We ran ωB97M-V/SMD//B3LYP-D4 with no outer waters on [In(H2PO4)(H2O)5]²⁺(aq) (octahedral, singlet, ligand bound by 1 phosphoryl O, protonated at phosphoryl O ×2; ligand, in any protonation state: phosphate) and found that its Wiberg bond order from In to the ligand's phosphoryl O is 0.42, its lowest In–OH2 Wiberg bond index is 0.31 and its maximum In–OH₂ Wiberg bond index is 0.33.